Calculated properties

According to ωB97M-V/SMD//B3LYP-D4 with no outer waters, the water-solvated [Ru(HO2)(OH)3(H2O)2] complex (octahedral, triplet, ligand bound by 1 O, protonated at O; ligand, in any protonation state: peroxide) has a Wiberg bond order from Ru to the ligand's O of 0.70, a lowest Wiberg bond order from Ru to hydroxide of 0.63, a highest Wiberg bond order from Ru to hydroxide of 0.70 and a Wiberg bond order from Ru to water of 0.24.